DFT results

We ran LDA on a neutral Mo vacancy in MoGeSi (I4mm) (supercell size: 27 atoms) and found that its average outward relaxation of the first-neighbor shell around the defect is -0.018 Å and its largest displacement of a host atom is 0.094 Å. As measured, MoSe2 (P63/mmc) has a = 3.288, c = 12.92 Å (2H). When 2H-MoSe2 (P63/mmc) is calculated with PBE+D3(BJ), the unit-cell parameter a is 3.278 Å and the cell length c is 12.73 Å. When a (010) slab of Al<sub>2</sub>Mo (Cmmm) (d<sub>slab</sub> = 18.2 Å) is calculated with LDA, the E<sub>vac</sub> − E<sub>F</sub> is 4.55 eV. When P incorporated on the Si sublattice in SiC (R3m) (-1% biaxial strain in the (111) plane, 1/16 doping) is calculated with PBE (remark: doubtful), the substitution energy is 1.58 eV. We ran PBE on neutral interstitial Pd in NiPdSi<sub>2</sub> (P2<sub>1</sub>/m) (32-atom supercell, elemental reference states) and found that its E<sub>f</sub> is 0.28 eV. When Sb incorporated on the S sublattice (next to 3 Hf) in ordered Hf<sub>0.5</sub>Zr<sub>0.5</sub>S<sub>2</sub> (P-3m1) (1 out of 16) is calculated with rSCAN (remark: doubtful: the moment doesn't fit the electron count, so bands are partly filled on this k-mesh), the total spin moment m<sub>s</sub> of the cell is 0.556 Bohr magnetons and the largest single-site spin moment (m<sub>max</sub>) is 0.136 Bohr magnetons. We ran r2SCAN on neutral Ge on the Si site (site 2 of 3) in ordered Ge<sub>0.125</sub>Si<sub>0.875</sub> (R3) (supercell size: 32 atoms, chemical potential limit: Ge-rich) (remark: doubtful: it includes the strain energy of another functional's geometry) and found that its E<sub>f</sub> is 0.27 eV. When a (001) slab of NbTiN<sub>2</sub> (I4<sub>1</sub>/amd) (d<sub>slab</sub> = 10.7 Å) is calculated with r2SCAN, the density of states within about 0.2 eV of the Fermi energy is 0.434 states/eV per atom. We ran PBEsol on Si<sub>6</sub>C<sub>5</sub>Ge (Pmm2) and found that its density of states within about 0.4 eV of the Fermi energy is 0.083 states/eV per atom. When a neutral Si vacancy (site 2 of 4) in ordered Si<sub>1.5</sub>Ge<sub>0.5</sub>C (Pmm2) (24-atom supercell, elemental reference states) is calculated with WC (remark: doubtful: it includes the strain energy of another functional's geometry), the E<sub>f</sub> is 0.69 eV. When ordered YPtSn<sub>0.75</sub>Ge<sub>0.25</sub> (P-43m) is calculated with MACE-MPA-0 (machine-learned potential), the volume per atom is 24.5 Å3/atom. When Sb incorporated on the S sublattice (site 2 of 3) in ordered CdS<sub>0.75</sub>Te<sub>0.25</sub> (P3m1) (1 out of 12) is calculated with PBEsol, the substitution energy is 2.09 eV. Experimentally, bulk Al2O3 (phase not stated) has a band gap of 8.7 eV. When a (11-20) slab of Al<sub>2</sub>O<sub>3</sub> (R-3) (d<sub>slab</sub> = 9.6 Å) is calculated with PBEsol, the computed electronic band gap is 3.68 eV. We ran PET-OMAD-S (machine-learned potential) on Al<sub>2</sub>CuTi (Pmn2<sub>1</sub>) and found that its volume per atom is 14.6 Å3/atom. In experiments on AlN (P63mc), the ionisation energy is 9.5 eV (air-exposed epitaxial film, unchanged after sputter and anneal, synchrotron ARUPS). We ran revTPSS on a (10-10) slab of AlN (d<sub>slab</sub> = 10.8 Å) and found that its VBM depth below vacuum is 5.61 eV. We ran HSE06@PBE on AuAg<sub>2</sub>Rb<sub>3</sub>C<sub>6</sub>N<sub>6</sub> (P-1) and found that its computed electronic band gap is 4.54 eV. We ran HSE03 on Sb incorporated on the S sublattice (site 1 of 4) in ordered W<sub>0.25</sub>Mo<sub>0.75</sub>S<sub>2</sub> (Pmm2) (1 out of 16) (remark: doubtful) and found that its total spin moment m<sub>s</sub> of the cell is 0.500 Bohr magnetons and its largest single-site spin moment (m<sub>max</sub>) is 0.084 Bohr magnetons. When Ir incorporated on the Ru sublattice in Ru<sub>4</sub>LaP<sub>12</sub> (Im-3) (1 out of 8) is calculated with SCAN, the density of states within about 0.4 eV of the Fermi energy is 0.176 states/eV per atom. When Pb4Sn2Se4TeS (Amm2) is calculated with PBEsol (remark: doubtful: the gap is so narrow that the bands may be crossed or inverted), the computed electronic band gap is 0.06 eV. We ran r2SCAN on a (11-20) slab of LuF<sub>3</sub> (P-3m1) (d<sub>slab</sub> = 7.7 Å) (remark: doubtful: it includes the strain energy of another functional's geometry) and found that its γ<sub>surf</sub> is 0.55 J m⁻². We ran revPBE on ZrCo<sub>2</sub>Si<sub>2</sub> (I4/mmm) and found that its volume per atom is 13.8 Å3/atom. We ran MACE-MPA-0 (machine-learned potential) on Ga substituting for Hg in Pt3Hg (Pm-3m) (1 in 8) and found that its substitution energy is -1.99 eV. When a (111) slab of Ru<sub>3</sub>Cu (Pm-3m) (d<sub>slab</sub> = 4.3 Å) is calculated with PBEsol, the average nearest-neighbor distance ⟨d<sub>NN</sub>⟩ is 2.533 Å, the extent of the slab's atomic coordinates along the surface normal is 2.256 Å and the shortest interatomic distance is 2.501 Å. When a (010) slab of SnZnAsP (Cc) (d<sub>slab</sub> = 8.1 Å) is calculated with LDA, the VBM depth below vacuum is 5.22 eV. We ran MACE-MPA-0 (machine-learned potential) on TaSi<sub>3</sub>C<sub>4</sub> (P-43m) and found that its heat of formation is 0.03 eV/atom. When a (101) slab of La<sub>2</sub>O<sub>2</sub>Te (I4/mmm) (d<sub>slab</sub> = 11.8 Å) is calculated with PBE, the γ<sub>surf</sub> is 0.73 J m⁻². We ran PBE on Cd incorporated on the Ga sublattice in GaSc<sub>2</sub>N<sub>3</sub> (P-3m1) (1 out of 4) and found that its computed largest gap near E<sub>F</sub> is 0.788 eV and its computed HOMO-LUMO gap is 0.000 eV. When PdPt5ZnAl (I212121) is calculated with PBEsol, the mean interatomic distance between palladium and its 12 nearest neighbouring atoms is 2.736 Å. When ordered Hf<sub>0.6</sub>Zr<sub>0.4</sub>S<sub>0.6</sub>Se<sub>1.4</sub> (P3m1) is calculated with HSE06@PBE, the computed largest gap near E<sub>F</sub> is 1.061 eV and the computed HOMO-LUMO gap is 1.061 eV. When the (001) surface of TiGe2O6 (C2) (5.8 Å film) is calculated with MACE-MPA-0 (machine-learned potential), the γ<sub>surf</sub> is 1.28 J m⁻². We ran PBEsol on a neutral Zn vacancy (site 5 of 5) in Zn<sub>5</sub>MgO<sub>6</sub> (Cm) (supercell size: 36 atoms) and found that its average outward relaxation of the first-neighbor shell around the defect is 0.213 Å and its largest displacement of a host atom is 0.301 Å. Experimentally, BaO (Fm-3m) has a shear modulus of 36.7 GPa (rock salt, 280 K, adiabatic, Hill average of single-crystal constants, ultrasonic pulse), a C11 of 125.7 GPa (single crystal, 293 K, ultrasonic), a C12 of 50 GPa, a C44 of 34.4 GPa (rocksalt) and a Poisson's ratio of 0.287 (rock salt, 296 K, adiabatic, Hill average of single-crystal constants, ultrasonic pulse). We ran PBE+D3(BJ) on B1 BaO and found that its G<sub>H</sub> is 42.35 GPa, its E<sub>VRH</sub> is 106.1 GPa, its elastic stiffness coefficient c<sub>11</sub> is 134.5 GPa, its elastic stiffness coefficient c<sub>12</sub> is 39.85 GPa, its elastic stiffness coefficient c<sub>44</sub> is 39.34 GPa and its Poisson's ratio (Voigt–Reuss–Hill average) is 0.252.